{"formula": "As1 Hf2 Te2", "sg": "R-3m", "xc": "r2SCAN+rVV10, Reuss's bound at 300 K", "bulk modulus in the Reuss approximation at T = 300 K from the r2SCAN meta-GGA [GPa]": 34.1}
{"formula": "B15AsSe16", "sg": "Cm", "xc": "r2SCAN+D4", "mean atomic volume [Å3/atom]": 16.9}
{"formula": "Al1 Mg4", "sg": "Immm", "case": "(0 1 5)-oriented surface", "xc": "r2SCAN+rVV10", "γ_surf [J m-2]": 0.72}
{"formula": "SrHf(BO3)2", "sg": "R-3", "xc": "r2SCAN", "mass per unit volume [g/cm³]": 5.25, "ΔE vs. competing phases [meV atom⁻¹]": -14, "cohesive energy Ec [eV/atom]": 6.96}
{"formula": "K1 Li1 O3 Ti1", "sg": "C2/c", "xc": "r2SCAN", "mass per unit volume [g/cm³]": 3.14, "ΔE vs. competing phases [meV atom⁻¹]": 2, "cohesive energy Ec [eV/atom]": 5.37}
{"formula": "Al2 C4 Ga2 Zr1", "sg": "P-3m1", "case": "(0001)-oriented surface", "xc": "r2SCAN", "γ_surf [J m-2]": 0.52}
{"formula": "ordered Ba0.5Sr0.5TiO3", "sg": "P4/mmm", "xc": "G0W0 from r2SCAN (with r2SCAN's spin-orbit coupling added)", "computed minimum direct band gap (G0W0+SOC) [eV]": 3.68, "lowest direct bandgap relative to the fundamental bandgap (one-shot GW with spin-orbit interaction) [eV]": 0.24}
{"formula": "Br1 F2 Y1", "sg": "P21/m", "xc": "r2SCAN", "mean atomic volume [Å3/atom]": 17.1}
{"formula": "Al2 As1 Cu1 Se2", "sg": "I-4m2", "case": "(1 0 0)-oriented surface", "xc": "r2SCAN+rVV10", "ionization potential (semilocal DFT) [eV]": 5.11, "electron affinity χ from a semilocal functional [eV]": 3.89}
{"formula": "Bi2 O1 Sr4", "sg": "I4/mmm", "xc": "r2SCAN+rVV10", "mean atomic volume [Å3/atom]": 31.1}
{"formula": "In1 Sc2 Se1", "sg": "P63/mmc", "case": "face: (1 0 5)", "xc": "r2SCAN+rVV10", "weighted surface energy γ̄ (Wulff shape) [J m-2]": 1.02, "proportion of the equilibrium particle surface occupied by the dominant facet type [%]": 50, "Wulff shape flatness": 1, "Wulff shape elongation": 1.6, "Wulff crystal sphericity": 0.92, "E_form (5 nm NP) [eV/atom]": -0.965}
{"formula": "N3 Y1 Zr2", "sg": "I4/mmm", "case": "point defect Co_i", "xc": "r2SCAN", "Co binding energy (one added atom) [eV]": -4.71, "ΔV on adding one Co atom [Å^3]": 16.6, "change in total magnetization of the cell upon insertion of one Co atom [μ_B]": 0.00}